* GeS2 (amorphous), one HCl molecule, at the bottleneck of one simulation cell, centered 2.37 Å from the nearest atom of the unperturbed glass, shortest guest–host contact H···S 2.01 Å: transition-state theory on r²SCAN+rVV10 (remark: not checked against measurements; a learned potential made the glass; may hold only below about 10^4 Pa; for the intact gas, which may also react with the glass; uncertain by an order of magnitude or more; a real film may be far more permeable) base-10 logarithm of the gas permeability of that cell in mol/(m·s·Pa) at 25 °C in the dilute limit -21.5
* HfAl2O5 (amorphous), one H2 molecule, at one cell's bottleneck, in a ring of 3 Al, 2 Hf and 5 O atoms, centred 1.85 Å from the nearest atom of the undisturbed glass, closest contact H to O 1.79 Å: transition-state theory on r²SCAN+rVV10 (remark: not checked against measurements; a learned potential made the glass; for the intact gas, which may also react with the glass; uncertain by an order of magnitude or more; a real film may be far more permeable) base-10 logarithm of the gas permeability of that cell in mol/(m·s·Pa) at 25 °C in the dilute limit -39.2, base-10 logarithm of the gas permeability of that cell in mol/(m·s·Pa) at 200 °C in the dilute limit -29.7, base-10 logarithm of the gas permeability of that cell in mol/(m·s·Pa) at 400 °C in the dilute limit -24.9
* Nb2O5 (amorphous), one N2 molecule, at one cell's bottleneck, in a ring of 7 Nb and 7 O atoms, centred 2 Å from the nearest atom of the undisturbed glass, closest contact N to O 2.38 Å: transition-state theory on r²SCAN+rVV10 (remark: not checked against measurements; a learned potential made the glass; bonds of the glass change; a lower path may be missing; uncertain by an order of magnitude or more; a real film may be far more permeable) base-10 logarithm of the gas permeability of that cell in mol/(m·s·Pa) at 25 °C in the dilute limit -52.5, base-10 logarithm of the gas permeability of that cell in mol/(m·s·Pa) at 200 °C in the dilute limit -38.8, base-10 logarithm of the gas permeability of that cell in mol/(m·s·Pa) at 400 °C in the dilute limit -31.8
* GeO2 (amorphous), one HF molecule: transition-state theory on rev-vdW-DF2 on r²SCAN+rVV10 geometries (remark: not checked against measurements; a learned potential made the glass; may hold only below about 10^1 Pa; uncertain by an order of magnitude or more; a real film may be far more permeable; in some cells a lower path may be missing, or the gas reacts beyond the saddle, or one of the path's saddles is unconfirmed, so the barrier may be too low) base-10 logarithm of the dilute-gas permeability P in mol/(m s Pa) at 25 °C, median across 5 cells -15.4
* MgAl2O4 (amorphous), one Ar atom: transition-state theory on rev-vdW-DF2 on r²SCAN+rVV10 geometries (remark: not checked against measurements; a learned potential made the glass; uncertain by an order of magnitude or more; a real film may be far more permeable; in some cells a lower path may be missing) base-10 logarithm of the dilute-gas permeability P in mol/(m s Pa) at 25 °C, median across 5 cells -89.5, base-10 logarithm of the dilute-gas permeability P in mol/(m s Pa) at 200 °C, median across 5 cells -61.6, base-10 logarithm of the dilute-gas permeability P in mol/(m s Pa) at 400 °C, median across 5 cells -47.5